{"formula": "alpha-gallium nitride", "case": "boron on the gallium site adjacent to a fluorine interstitial (B(Ga)–Fᵢ), charge -1, C3v symmetry, local vibrational mode: the highest of 7, shared by the defect's B and F", "xc": "r2SCAN", "mode kinetic energy fraction on the defect B": 0.65, "mode kinetic energy fraction on the defect F": 0.31, "mode kinetic energy fraction on N at 2.16 Å from the defect's F": 0.02, "vibration angle of the defect's B atom with respect to the c-axis [°]": 1}